Relaxed structures from a DFT study of these cases:
- an O vacancy with added Cl near the interface of HfO2 on Si(001)
- an O vacancy near the interface of HfO2 on Si(001)

They can include metastable forms and reference structures, such as a clean host or a free molecule. Learned potentials proposed many of the starting structures, and made any amorphous part.

A periodic cell (ClH4Hf39O89Si104, charge +1), relaxed in HSE06:
237
Lattice="10.8885 0 0 0 10.8885 0 -0.3885 -0.5417 31.6355" pbc="T T T"
O 1.303 9.45 0.149
O 1.176 4.234 0.282
Si 7.606 8.44 0.37
Si 0.103 10.547 0.377
Si 5.308 10.744 0.4
Si 2.367 3.141 0.569
Si 10.844 5.268 0.64
Si 7.414 3.245 0.736
Si 5.797 5.026 0.72
Si 2.341 8.306 0.689
Si 1.176 1.39 1.663
Si 9.28 9.557 1.685
Si 6.486 1.4 1.811
Si 9.27 4.111 1.906
Si 3.939 4.189 1.933
Si 6.654 6.866 1.875
Si 3.878 9.58 1.875
Si 1.093 6.835 1.965
Si 7.976 0.071 3.092
Si 10.691 2.697 3.127
Si 2.51 0.111 3.156
Si 5.253 8.213 3.206
Si 10.588 8.246 3.195
Si 5.19 2.737 3.266
Si 2.557 5.544 3.262
Si 8.022 5.56 3.27
Si 9.319 1.408 4.52
Si 1.156 4.115 4.504
Si 6.603 4.157 4.548
Si 1.125 9.624 4.503
Si 6.63 9.61 4.504
Si 3.837 1.41 4.607
Si 3.883 6.911 4.608
Si 9.342 6.897 4.637
Si 5.262 0.061 5.895
Si 10.68 0.082 5.899
Si 2.494 2.804 5.92
Si 7.983 2.8 5.887
Si 5.252 5.527 5.923
Si 10.732 5.504 5.904
Si 2.497 8.283 5.902
Si 7.955 8.272 5.918
Si 6.614 1.444 7.255
Si 1.143 1.455 7.274
Si 3.872 4.17 7.261
Si 9.346 4.167 7.251
Si 1.176 6.888 7.273
Si 6.608 6.911 7.275
Si 3.886 9.617 7.26
Si 9.324 9.621 7.265
Si 2.54 0.11 8.604
Si 7.978 0.093 8.627
Si 5.245 2.816 8.601
Si 10.697 2.832 8.635
Si 2.545 5.54 8.637
Si 8 5.555 8.596
Si 5.241 8.266 8.632
Si 10.685 8.264 8.607
Si 6.615 4.205 9.922
Si 1.171 9.638 9.939
Si 3.892 1.465 9.984
Si 9.341 1.464 9.976
Si 1.177 4.192 10.006
Si 3.908 6.895 9.998
Si 9.342 6.914 9.986
Si 6.602 9.638 9.996
Si 10.731 0.118 11.318
Si 7.966 2.859 11.269
Si 5.293 5.534 11.34
Si 7.943 8.245 11.344
Si 2.528 8.29 11.288
Si 5.269 0.147 11.363
Si 2.539 2.815 11.361
Si 10.739 5.602 11.355
Si 9.316 4.221 12.607
Si 3.876 9.634 12.648
Si 9.337 9.641 12.611
Si 1.184 1.461 12.745
Si 6.627 1.578 12.697
Si 3.937 4.169 12.693
Si 1.233 6.976 12.725
Si 6.606 6.883 12.763
Si 8.027 0.178 13.921
Si 10.664 2.919 13.977
Si 2.67 5.596 14.03
Si 5.162 8.266 14.039
Si 10.683 8.341 14.014
Si 2.58 0.066 14.089
Si 8.023 5.494 14.084
Si 5.279 2.894 14.163
Si 6.588 9.723 15.161
Si 9.311 1.558 15.334
Si 1.166 4.318 15.27
Si 9.442 6.857 15.365
Si 1.164 9.626 15.45
Si 4.007 1.369 15.49
Si 6.671 4.248 15.606
Si 3.92 6.919 15.582
Si 7.969 8.34 16.337
Si 2.398 2.743 16.433
Si 0.125 0.556 16.576
Si 0.288 5.97 16.744
Si 1.966 7.748 16.663
Si 7.703 2.481 16.809
Si 5.558 0.114 16.85
Si 5.77 6.066 16.952
O 1.264 1.744 17.149
O 6.731 7.488 17.161
O 8.89 9.334 17.218
O 6.659 1.272 17.267
H 8.369 2.986 18.028
Cl 3.218 4.047 17.951
O 10.558 0.352 18.128
H 2.232 8.111 18.069
O -0.045 5.432 18.243
O 5.113 10.097 18.18
O 5.666 5.936 18.6
Hf 9.207 10.034 19.04
O 3.176 1.255 19.058
Hf 5.837 8.03 19.231
Hf 1.111 1.348 19.428
O 7.621 8.884 19.494
O 1.667 10.105 19.562
O 10.533 2.795 19.693
O 5.952 3.179 19.679
O 8.483 6.084 19.727
O 3.838 7.972 19.699
O 8.228 0.713 19.908
Hf 3.654 10.293 19.869
Hf 10.115 4.804 20.005
O 10.154 8.68 20.077
Hf 4.122 2.797 20.271
Hf 6.733 4.885 20.375
O 8.472 3.74 20.602
O 2.03 2.794 20.667
O 5.428 9.497 20.811
O -0.141 0.443 20.886
O 4.532 4.908 20.948
O 6.461 7.107 20.946
O 4.707 0.967 20.959
Hf 6.643 0.301 21.076
Hf 8.533 7.648 21.068
Hf 3.358 6.654 21.212
Hf 9.288 2.007 21.255
O 0.758 5.097 21.352
Hf 0.84 9.504 21.39
O 1.573 7.581 21.537
O 2.743 10.366 21.764
O 7.799 9.715 21.974
O 7.373 1.813 22.14
O 9.303 5.942 22.167
O 3.919 2.806 22.442
O 6.804 4.789 22.429
O 10.162 8.295 22.409
Hf 1.717 3.554 22.499
O 4.276 7.598 22.535
O -0.27 2.756 22.634
Hf 5.89 8.652 22.784
O 3.028 5.301 22.927
Hf 0.275 6.522 22.882
O 5.738 -0.061 23.129
Hf 3.681 0.729 23.098
O 7.718 7.758 23.235
Hf 5.024 4.354 23.321
O 9.112 0.657 23.431
O 1.892 1.677 23.398
Hf 9.127 9.536 23.578
O 0.364 10.115 23.568
Hf 7.898 5.818 23.952
O 0.888 4.878 24.053
Hf 0.076 1.32 24.178
Hf 7.159 1.365 24.198
O 1.579 7.54 24.298
O 3.239 10.048 24.343
O 6.062 2.957 24.433
O 5.768 5.902 24.445
O 9.929 6.557 24.7
O 5.438 8.62 24.753
Hf 2.639 5.912 24.953
O 3.689 4.125 25.096
O 4.179 1.259 25.199
O 8.602 4.323 25.166
Hf 1.54 9.401 25.279
O 0.351 2.791 25.512
O 8.763 9.455 25.499
O 6.521 0.141 25.682
O 8.454 1.644 25.735
O 0.841 0.36 25.833
Hf 10.555 4.726 25.76
O 7.677 6.804 25.816
Hf 4.678 10.204 25.866
Hf 5.751 7.136 26.16
Hf 4.292 2.814 26.431
O 3.701 6.827 26.396
O 1.452 5.627 26.536
Hf 9.366 7.665 26.529
O 0.275 8.611 26.695
O 2.974 9.399 26.821
Hf 7.842 3.263 26.871
O 5.923 4.048 26.88
O 6.051 8.956 27.146
Hf 7.907 -0.203 27.18
O 9.854 3.395 27.335
Hf 0.461 1.773 27.383
O 2.479 2.685 27.388
O 9.912 5.944 27.46
O 4.439 0.332 27.846
O 9.788 0.431 27.781
O 7.053 1.649 27.897
Hf 2.408 6.688 28.128
O 8.853 8.858 28.083
O 6.123 6.615 28.154
O 1.37 0.189 28.579
O 3.696 5.248 28.635
O 7.855 4.261 28.729
Hf -0.173 9.698 28.681
O 4.713 2.88 28.796
Hf 3.034 9.898 28.783
Hf 5.847 4.764 28.875
Hf 10.135 4.627 29.023
O 1.549 8.448 28.972
O 0.525 2.97 29.118
O 6.869 10.367 29.085
Hf 5.622 1.088 29.213
Hf 2.491 3.626 29.187
O 1.233 5.387 29.161
O 4.196 8.293 29.201
Hf 6.205 8.407 29.186
O 7.461 7.414 30.487
O 10.119 10.247 30.492
O 4.398 -0.08 30.564
O 2.753 2.464 30.784
O 5.342 4.86 30.783
H 7.228 2.369 30.888
O 9.781 5.183 30.885
H 2.607 7.078 31.178
O 6.017 9.037 31.561

A periodic cell (ClH4Hf39O89Si104, charge -1), relaxed in HSE06:
237
Lattice="10.8885 0 0 0 10.8885 0 -0.3885 -0.5417 31.6355" pbc="T T T"
O 6.569 9.63 0.04
O 1.39 9.386 0.167
O 1.226 4.172 0.311
Si 7.683 8.416 0.417
Si 0.196 10.487 0.404
Si 5.484 10.792 0.53
Si 2.421 3.079 0.573
Si 5.87 4.972 0.746
Si 0.009 5.21 0.663
Si 2.451 8.26 0.702
Si 7.498 3.198 0.793
Si 1.253 1.327 1.694
Si 9.382 9.49 1.724
Si 4.014 4.106 1.941
Si 6.727 6.814 1.9
Si 3.987 9.547 1.885
Si 6.628 1.378 1.957
Si 9.346 4.058 1.957
Si 1.186 6.777 1.966
Si 2.589 0.038 3.178
Si 8.093 -0.005 3.166
Si 10.761 2.625 3.159
Si 5.319 8.151 3.23
Si 10.68 8.168 3.219
Si 5.257 2.692 3.329
Si 2.627 5.463 3.27
Si 8.084 5.503 3.305
Si 1.227 4.038 4.528
Si 1.204 9.549 4.527
Si 6.705 9.531 4.536
Si 3.901 1.334 4.638
Si 9.414 1.333 4.575
Si 6.669 4.104 4.592
Si 3.951 6.832 4.621
Si 9.417 6.828 4.662
Si 5.323 -0.025 5.917
Si 10.759 -0.007 5.935
Si 8.041 2.718 5.913
Si 10.79 5.417 5.924
Si 2.559 8.192 5.919
Si 8.02 8.187 5.949
Si 2.549 2.713 5.95
Si 5.309 5.456 5.957
Si 1.204 1.357 7.312
Si 6.668 1.356 7.275
Si 3.93 4.078 7.278
Si 9.403 4.078 7.272
Si 1.235 6.797 7.29
Si 6.668 6.826 7.306
Si 3.945 9.524 7.277
Si 9.388 9.535 7.288
Si 2.592 -0.003 8.632
Si 8.025 -0.002 8.64
Si 5.29 2.715 8.622
Si 2.591 5.431 8.648
Si 8.048 5.451 8.619
Si 10.738 8.163 8.624
Si 10.738 2.729 8.655
Si 5.285 8.169 8.653
Si 6.658 4.099 9.945
Si 3.929 1.362 10
Si 9.373 1.367 9.995
Si 1.224 4.08 10.016
Si 3.953 6.778 10.005
Si 9.394 6.809 9.996
Si 1.226 9.514 9.969
Si 6.646 9.541 10.003
Si -0.119 0.012 11.312
Si 7.99 2.749 11.301
Si 2.562 8.127 11.318
Si 7.974 8.128 11.336
Si 5.297 0.032 11.365
Si 2.568 2.701 11.381
Si 5.322 5.418 11.356
Si -0.105 5.482 11.357
Si 9.361 4.118 12.614
Si 3.921 9.487 12.632
Si 9.372 9.523 12.58
Si 6.615 1.473 12.711
Si 3.961 4.057 12.715
Si 1.201 1.343 12.755
Si 1.277 6.793 12.773
Si 6.643 6.766 12.763
Si 8.036 0.052 13.864
Si 2.597 -0.103 14.036
Si 10.689 2.82 13.996
Si 5.206 8.136 14.048
Si 10.697 8.195 13.971
Si 2.692 5.395 14.139
Si 8.054 5.385 14.085
Si 5.257 2.775 14.204
Si 6.65 9.6 15.137
Si 9.309 1.407 15.265
Si 1.23 4.052 15.424
Si 9.454 6.773 15.36
Si 1.156 9.475 15.386
Si 3.899 1.245 15.463
Si 6.694 4.153 15.597
Si 3.987 6.793 15.612
Si 0.211 0.487 16.429
Si 8.033 8.286 16.409
Si 2.023 2.121 16.558
Si 1.991 7.629 16.603
Si 5.511 0.01 16.718
Si 7.696 2.333 16.744
Si 0.324 5.851 16.67
Si 5.785 5.899 17.028
O 6.599 1.168 17.208
O 6.76 7.421 17.157
O 8.955 9.296 17.272
Cl 4.106 4.069 17.654
O 10.59 0.444 18.018
H 8.354 2.813 17.982
H 2.167 8.03 18.018
O 4.988 9.945 17.972
O 2.205 2.131 18.201
O -0.068 5.417 18.18
O 5.9 5.895 18.692
Hf 9.207 10.143 19.1
Hf 5.937 8.011 19.185
O 7.669 8.902 19.43
Hf 0.944 1.351 19.525
O 1.631 10.236 19.539
O 3.867 7.897 19.61
Hf 3.629 10.015 19.693
O 8.061 0.802 19.846
O 10.55 2.833 19.798
Hf 10.084 4.848 19.933
O 8.554 6.16 19.896
O 4.303 1.062 19.969
O 5.969 2.997 20.118
Hf 3.938 3.178 20.167
O 10.092 8.739 20.218
O 2.455 4.545 20.518
Hf 6.818 4.962 20.499
O 8.481 3.759 20.618
O 5.437 9.704 20.624
O 10.461 0.345 20.797
Hf 6.241 0.88 20.761
O 6.495 7.19 20.914
O 2.097 1.984 21.065
O 4.79 5.065 21.065
Hf 3.274 6.582 21.142
Hf 8.42 7.87 21.198
Hf 9.187 1.973 21.328
Hf 0.789 9.542 21.448
O 0.294 5.234 21.536
O 1.453 7.608 21.578
O 2.872 10.104 21.629
O 7.567 9.847 21.918
O 7.311 1.906 22.161
O 4.031 2.877 22.265
Hf 1.627 3.77 22.278
O 4.32 7.661 22.343
O 9.084 6.302 22.445
O -0.255 2.762 22.547
O 6.868 4.912 22.531
O 5.251 0.45 22.643
Hf 3.228 0.882 22.709
O 10.062 8.662 22.75
Hf 5.685 9.028 22.734
O 2.996 5.407 22.941
Hf 0.104 6.714 22.996
Hf 4.984 4.494 23.234
O 0.934 -0.383 23.325
O 7.401 7.949 23.342
O 9.158 0.749 23.434
O 1.995 2.187 23.659
Hf 8.573 9.729 23.731
Hf 7.789 5.989 24.042
Hf 0.166 1.424 24.078
Hf 6.775 1.474 24.071
O 0.822 5.004 24.057
O 1.576 7.68 24.345
O 6.001 3.232 24.403
O 3.27 -0.28 24.453
O 5.681 5.976 24.53
O 6.634 10.349 24.461
O 4.951 8.556 24.746
Hf 2.579 5.956 24.936
O 9.892 6.626 24.85
O 3.635 4.201 25.092
O 8.516 4.391 25.221
Hf 1.617 9.558 25.206
O 0.195 2.815 25.529
O 5.08 1.335 25.57
O 8.826 9.573 25.713
O 0.725 0.383 25.806
O 7.95 1.488 25.78
Hf 10.473 4.76 25.763
Hf 4.785 10.261 25.834
O 7.608 6.975 25.91
Hf 5.632 7.235 26.117
Hf 4.335 2.963 26.426
O 1.375 5.59 26.531
O 3.611 6.788 26.496
Hf 9.378 7.736 26.576
O 0.31 8.692 26.715
O 3.054 9.437 26.723
Hf 7.753 3.273 26.846
O 5.891 4.164 26.908
O 6.185 9.175 27.049
Hf 7.982 -0.138 27.3
Hf 0.446 1.799 27.351
O 2.462 2.669 27.354
O 9.738 3.354 27.356
O 9.886 5.96 27.519
O 4.462 0.314 27.927
O 9.801 0.457 27.863
O 7.099 1.703 28.037
Hf 2.25 6.586 28.094
O 6.019 6.735 28.161
O 8.876 8.867 28.222
O 1.408 0.18 28.544
O 7.79 4.33 28.732
O 3.619 5.259 28.711
Hf -0.105 9.689 28.682
Hf 3.075 9.876 28.669
O 4.688 2.933 28.765
Hf 5.803 4.869 28.887
O 1.628 8.398 28.944
Hf 10.036 4.586 29.026
O 0.483 2.933 29.098
O 6.937 -0.446 29.155
Hf 2.455 3.579 29.177
O 1.15 5.31 29.189
Hf 6.371 8.491 29.193
Hf 5.609 1.146 29.27
O 4.419 8.603 29.384
O 7.496 7.396 30.524
O 10.222 10.209 30.526
O 4.638 0.167 30.816
O 2.75 2.411 30.761
O 5.385 4.823 30.817
O 9.778 5.093 30.928
H 7.327 2.288 30.964
H 2.703 7.032 31.184

A periodic cell (ClH4Hf39O89Si104, charge -1), relaxed in HSE06:
237
Lattice="10.8885 0 0 0 10.8885 0 -0.3885 -0.5417 31.6355" pbc="T T T"
O 1.329 9.351 0.176
O 1.183 4.146 0.307
Si 7.645 8.397 0.405
Si 0.159 10.477 0.403
Si 5.389 10.736 0.453
Si 2.393 3.071 0.563
Si 5.828 4.969 0.741
Si 10.861 5.191 0.658
Si 2.394 8.225 0.699
Si 7.442 3.183 0.769
Si 1.225 1.312 1.683
Si 9.332 9.482 1.709
Si 6.545 1.343 1.882
Si 9.3 4.033 1.934
Si 3.971 4.102 1.937
Si 6.691 6.801 1.897
Si 3.934 9.513 1.871
Si 1.137 6.75 1.971
Si 8.022 -0.017 3.126
Si 10.718 2.604 3.141
Si 2.55 0.015 3.166
Si 5.275 8.13 3.221
Si 10.628 8.152 3.206
Si 5.212 2.662 3.296
Si 2.582 5.443 3.271
Si 8.045 5.478 3.292
Si 9.357 1.311 4.544
Si 1.181 4.014 4.518
Si 1.159 9.526 4.511
Si 6.659 9.515 4.52
Si 3.863 1.311 4.621
Si 6.625 4.073 4.568
Si 3.908 6.811 4.613
Si 9.375 6.805 4.65
Si 5.281 -0.045 5.905
Si 10.705 -0.03 5.91
Si 2.506 2.687 5.934
Si 7.997 2.694 5.895
Si 5.264 5.424 5.938
Si 10.748 5.395 5.913
Si 2.514 8.171 5.907
Si 7.975 8.167 5.931
Si 1.156 1.331 7.289
Si 6.628 1.333 7.262
Si 3.884 4.05 7.266
Si 9.359 4.053 7.255
Si 1.194 6.772 7.279
Si 6.625 6.799 7.282
Si 3.902 9.5 7.261
Si 9.346 9.511 7.276
Si 2.546 -0.029 8.611
Si 7.984 -0.025 8.63
Si 5.248 2.689 8.61
Si 10.695 2.702 8.636
Si 2.546 5.403 8.638
Si 8.006 5.429 8.598
Si 5.242 8.137 8.632
Si 10.698 8.138 8.613
Si 6.617 4.079 9.924
Si 3.885 1.33 9.982
Si 9.334 1.345 9.985
Si 1.173 4.051 10.004
Si 3.913 6.749 9.991
Si 9.352 6.781 9.982
Si 1.19 9.488 9.956
Si 6.606 9.504 9.982
Si 5.253 -0.013 11.34
Si 10.731 -0.019 11.298
Si 7.951 2.738 11.283
Si 5.287 5.394 11.343
Si 2.527 8.097 11.306
Si 7.937 8.099 11.324
Si 2.523 2.67 11.361
Si 10.729 5.45 11.352
Si 9.299 4.104 12.631
Si 3.892 9.442 12.63
Si 9.338 9.491 12.569
Si 1.161 1.313 12.739
Si 6.579 1.434 12.661
Si 3.919 4.027 12.688
Si 6.61 6.738 12.758
Si 1.229 6.766 12.752
Si 8.001 0.036 13.83
Si 2.556 -0.145 14.016
Si 10.644 2.787 13.98
Si 10.654 8.156 13.968
Si 5.212 2.708 14.144
Si 2.649 5.369 14.107
Si 8.003 5.385 14.123
Si 5.206 8.115 14.057
Si 6.657 9.586 15.133
Si 9.281 1.363 15.253
Si 3.87 1.196 15.427
Si 1.19 4.022 15.391
Si 9.41 6.779 15.406
Si 1.122 9.439 15.374
Si 6.627 4.056 15.549
Si 3.948 6.769 15.581
Si 0.175 0.443 16.424
Si 1.972 2.061 16.489
Si 8.064 8.366 16.479
Si 1.966 7.6 16.591
Si 5.494 -0.009 16.702
Si 7.673 2.294 16.723
Si 0.306 5.824 16.652
Si 5.418 5.491 17.058
O 6.568 1.151 17.211
O 6.836 7.668 17.292
O 9.041 9.392 17.273
Cl 3.896 4.099 17.667
H 8.33 2.816 17.945
O 10.636 0.476 18.033
H 2.161 7.996 18.005
O 4.965 9.957 17.972
O 2.185 2.088 18.127
O -0.03 5.385 18.174
O 5.894 5.821 18.598
Hf 5.989 8.004 19.104
Hf 9.259 10.164 19.127
Hf 0.998 1.365 19.537
O 7.701 8.967 19.485
O 3.906 7.883 19.602
O 1.674 10.247 19.566
Hf 3.676 10.007 19.709
O 10.606 2.843 19.83
O 8.115 0.836 19.858
Hf 10.137 4.854 19.942
O 8.62 6.169 19.888
O 4.368 1.057 20.005
O 6.019 3.026 20.085
O 10.132 8.743 20.244
Hf 4.021 3.163 20.31
Hf 6.865 4.965 20.491
O 8.533 3.777 20.641
O 2.514 4.542 20.551
O 5.467 9.691 20.645
O 10.505 0.361 20.808
Hf 6.308 0.808 20.792
O 6.548 7.128 20.821
O 2.16 1.998 21.089
O 4.841 5.061 21.103
Hf 3.333 6.599 21.158
Hf 8.431 7.869 21.173
Hf 9.221 1.986 21.347
O 0.342 5.266 21.546
Hf 0.835 9.562 21.465
O 1.51 7.627 21.6
O 2.924 10.095 21.653
O 7.552 9.942 21.947
O 7.33 1.913 22.175
O 4.125 2.857 22.333
Hf 1.646 3.8 22.301
O 9.132 6.335 22.449
O 4.396 7.66 22.354
O 6.921 4.928 22.54
O -0.221 2.792 22.567
O 5.269 0.436 22.683
Hf 3.239 0.869 22.75
O 10.114 8.706 22.781
Hf 5.693 9.082 22.778
O 3.048 5.417 22.965
Hf 0.148 6.752 23.005
O 1.016 -0.325 23.323
Hf 5.045 4.52 23.272
O 7.425 7.979 23.287
O 9.214 0.763 23.425
O 2.034 2.225 23.677
Hf 8.603 9.755 23.73
Hf 7.841 6.022 24.037
Hf 0.206 1.45 24.092
Hf 6.783 1.488 24.083
O 0.861 5.035 24.069
O 1.62 7.712 24.365
O 3.303 -0.271 24.492
O 6.076 3.268 24.456
O 5.733 6.005 24.542
O 6.673 10.365 24.511
O 4.973 8.584 24.775
O 9.937 6.655 24.858
Hf 2.617 5.983 24.954
O 3.685 4.232 25.119
O 8.557 4.433 25.232
Hf 1.658 9.578 25.253
O 0.239 2.844 25.545
O 5.089 1.359 25.566
O 8.884 9.606 25.713
O 0.748 0.402 25.82
O 7.991 1.508 25.775
Hf 10.516 4.79 25.776
O 7.651 7.039 25.881
Hf 4.806 10.286 25.882
Hf 5.674 7.258 26.128
Hf 4.364 2.983 26.449
O 3.651 6.822 26.505
O 1.413 5.635 26.552
Hf 9.417 7.765 26.582
O 0.353 8.707 26.749
Hf 7.78 3.29 26.826
O 3.075 9.484 26.779
O 5.92 4.183 26.93
O 6.229 9.194 27.07
Hf 8.016 -0.13 27.302
Hf 0.473 1.822 27.365
O 2.495 2.695 27.37
O 9.761 3.374 27.359
O 9.906 5.983 27.521
O 4.506 0.335 27.934
O 9.826 0.485 27.872
O 7.101 1.705 28.017
Hf 2.309 6.641 28.118
O 6.096 6.736 28.148
O 8.904 8.895 28.222
O 1.437 0.212 28.565
O 7.822 4.328 28.74
O 3.659 5.281 28.705
Hf -0.064 9.717 28.692
O 4.724 2.946 28.791
Hf 3.128 9.922 28.763
Hf 5.849 4.883 28.898
Hf 10.064 4.611 29.023
O 1.661 8.448 28.992
O 0.512 2.971 29.099
O 6.957 -0.433 29.187
Hf 2.483 3.617 29.183
O 1.187 5.352 29.196
Hf 6.387 8.495 29.19
Hf 5.647 1.163 29.28
O 4.419 8.51 29.303
O 7.497 7.378 30.518
O 10.214 10.23 30.525
O 4.493 0.033 30.694
O 2.753 2.43 30.765
O 5.369 4.843 30.819
H 7.264 2.298 30.928
O 9.768 5.106 30.923
H 2.651 7 31.181
O 6.119 9.048 31.622

A periodic cell (H4Hf39O90Si104), relaxed in r2SCAN:
237
Lattice="10.8885 0 0 0 10.8885 0 -0.3885 -0.5417 31.6355" pbc="T T T"
O 1.35 9.467 0.118
O 1.21 4.264 0.253
Si 7.65 8.461 0.366
Si 0.13 10.543 0.357
Si 5.372 10.789 0.406
Si 2.387 3.151 0.553
Si 10.861 5.282 0.617
Si 7.452 3.259 0.716
Si 5.824 5.041 0.703
Si 2.39 8.318 0.66
Si 1.198 1.398 1.647
Si 9.323 9.563 1.692
Si 6.537 1.426 1.828
Si 9.303 4.123 1.902
Si 3.97 4.195 1.919
Si 1.127 6.852 1.938
Si 6.686 6.88 1.865
Si 3.925 9.598 1.853
Si 2.545 0.119 3.143
Si 8.02 0.085 3.103
Si 10.722 2.709 3.127
Si 2.586 5.556 3.248
Si 5.287 8.228 3.201
Si 10.634 8.255 3.197
Si 5.226 2.758 3.273
Si 8.053 5.574 3.269
Si 9.358 1.42 4.532
Si 1.19 4.129 4.508
Si 1.165 9.638 4.508
Si 6.664 9.621 4.511
Si 3.868 1.421 4.605
Si 6.636 4.175 4.56
Si 3.914 6.922 4.602
Si 9.378 6.908 4.639
Si 5.293 0.073 5.904
Si 10.718 0.094 5.912
Si 2.53 2.815 5.93
Si 8.016 2.812 5.901
Si 5.282 5.544 5.934
Si 10.763 5.515 5.915
Si 2.533 8.293 5.91
Si 7.991 8.283 5.929
Si 1.178 1.468 7.292
Si 6.646 1.455 7.271
Si 3.908 4.182 7.279
Si 9.378 4.178 7.27
Si 1.209 6.901 7.289
Si 6.64 6.924 7.291
Si 3.919 9.628 7.276
Si 9.359 9.634 7.281
Si 2.573 0.121 8.627
Si 8.011 0.105 8.65
Si 5.283 2.828 8.629
Si 8.03 5.565 8.619
Si 10.719 8.277 8.631
Si 10.729 2.842 8.66
Si 2.577 5.551 8.659
Si 5.273 8.277 8.654
Si 3.921 1.479 10.01
Si 9.373 1.476 10.008
Si 1.208 4.204 10.035
Si 6.657 4.212 9.962
Si 3.939 6.905 10.027
Si 9.372 6.925 10.01
Si 6.633 9.648 10.021
Si 1.205 9.651 9.971
Si 8.012 2.872 11.323
Si 2.558 8.299 11.326
Si -0.121 0.135 11.356
Si 5.297 0.156 11.389
Si 2.568 2.827 11.398
Si 5.32 5.536 11.374
Si -0.122 5.615 11.386
Si 7.974 8.254 11.373
Si 9.37 9.65 12.643
Si 6.647 1.588 12.73
Si 3.962 4.178 12.742
Si 9.378 4.228 12.673
Si 3.901 9.652 12.685
Si 1.216 1.48 12.797
Si 6.637 6.884 12.793
Si 1.257 6.982 12.765
Si 8.055 0.19 13.945
Si 2.614 0.087 14.138
Si -0.141 2.958 14.075
Si 8.054 5.499 14.13
Si 2.678 5.595 14.083
Si 5.19 8.271 14.062
Si 10.707 8.351 14.059
Si 5.285 2.877 14.213
Si 6.622 9.723 15.175
Si 9.331 1.58 15.354
Si 1.286 4.304 15.434
Si 9.474 6.859 15.42
Si 1.183 9.656 15.49
Si 3.986 1.398 15.578
Si 6.687 4.237 15.636
Si 3.927 6.938 15.607
Si 7.987 8.343 16.37
Si 0.142 0.602 16.599
Si 1.98 7.778 16.707
Si 2.537 2.815 16.76
Si 0.318 5.977 16.814
Si 5.567 0.099 16.853
Si 7.717 2.47 16.851
Si 5.766 6.053 16.95
O 1.231 1.793 17.209
O 6.733 7.479 17.163
O 6.683 1.247 17.296
O 8.884 9.355 17.254
O 10.51 0.353 18.128
H 8.394 2.972 18.066
O 3.214 3.535 18.051
H 2.264 8.155 18.102
O 5.123 10.052 18.172
O -0.043 5.451 18.318
O 5.652 5.921 18.592
O 3.083 1.102 18.927
Hf 9.178 10.054 19.089
Hf 5.806 8.033 19.201
Hf 1.068 1.298 19.423
O 7.602 8.85 19.478
O 5.957 3.146 19.588
O 1.592 10.034 19.564
O 10.518 2.78 19.742
O 8.422 6.043 19.707
O 3.807 7.95 19.686
Hf 4.012 2.89 19.832
Hf 3.596 10.257 19.844
O 8.142 0.728 19.91
Hf 10.086 4.781 20.055
O 10.113 8.629 20.064
Hf 6.677 4.848 20.332
O 8.422 3.715 20.611
O 2.064 2.659 20.69
O 4.362 4.846 20.737
O 4.597 1.049 20.846
O 5.385 9.52 20.79
O -0.249 0.37 20.851
O 6.407 7.103 20.932
Hf 6.515 0.386 21.049
Hf 8.489 7.617 21.024
Hf 3.318 6.606 21.163
Hf 9.239 1.981 21.276
O 0.802 5.053 21.348
Hf 0.798 9.465 21.381
O 1.535 7.548 21.517
O 2.697 10.343 21.741
O 7.723 9.735 21.951
O 7.285 1.867 22.141
O 9.302 5.888 22.114
O 6.706 4.782 22.4
O 10.118 8.262 22.403
Hf 1.764 3.506 22.489
O 4.243 7.578 22.491
O 10.594 2.747 22.628
O 3.874 2.791 22.605
Hf 5.845 8.649 22.726
O 3.078 5.277 22.934
Hf 0.258 6.488 22.856
Hf 3.634 0.752 23.027
O 5.662 -0.029 23.084
O 7.682 7.736 23.196
O 9.071 0.663 23.345
O 1.821 1.623 23.396
Hf 5.003 4.272 23.395
Hf 9.071 9.526 23.522
O 0.313 10.105 23.559
Hf 7.844 5.811 23.919
O 0.898 4.862 24.033
Hf 0.009 1.316 24.174
Hf 7.146 1.357 24.166
O 1.558 7.534 24.275
O 3.195 10.057 24.323
O 5.737 5.893 24.458
O 6.112 2.968 24.569
O 9.904 6.537 24.667
O 5.405 8.624 24.718
Hf 2.641 5.913 24.92
O 8.584 4.309 25.103
O 4.155 1.268 25.191
O 3.668 4.122 25.161
Hf 1.509 9.402 25.239
O 0.35 2.789 25.505
O 8.758 9.446 25.462
O 6.513 0.114 25.61
O 8.486 1.62 25.677
Hf 10.533 4.71 25.721
O 0.795 0.343 25.834
O 7.651 6.793 25.794
Hf 4.645 10.224 25.814
Hf 5.725 7.157 26.143
O 3.675 6.832 26.393
Hf 4.28 2.791 26.465
O 1.417 5.612 26.498
Hf 9.349 7.653 26.491
O 0.274 8.576 26.696
Hf 7.781 3.268 26.786
O 2.969 9.394 26.8
O 5.88 4.11 26.878
Hf 7.876 -0.217 27.127
O 6.092 8.994 27.115
O 9.792 3.369 27.298
Hf 0.42 1.764 27.368
O 2.443 2.672 27.399
O 9.877 5.926 27.425
O 4.419 0.361 27.819
O 9.754 0.409 27.773
O 6.982 1.66 27.778
Hf 2.307 6.654 28.072
O 6.099 6.654 28.148
O 8.818 8.828 28.061
O 1.345 0.181 28.572
O 7.822 4.262 28.69
O 3.634 5.277 28.651
Hf -0.19 9.682 28.652
Hf 3.032 9.894 28.744
O 4.694 2.907 28.784
Hf 5.819 4.801 28.848
Hf 10.048 4.6 28.988
O 1.568 8.428 28.958
O 6.903 -0.463 29.067
O 0.461 2.956 29.113
O 1.152 5.375 29.127
Hf 5.606 1.115 29.186
Hf 2.433 3.631 29.177
Hf 6.285 8.453 29.168
O 4.304 8.444 29.283
O 7.514 7.43 30.483
O 10.111 10.211 30.475
O 4.466 0.03 30.609
O 2.747 2.459 30.755
O 5.35 4.887 30.77
H 7.265 2.37 30.871
O 9.757 5.166 30.869
H 2.649 7.08 31.149
O 6.094 9.092 31.566
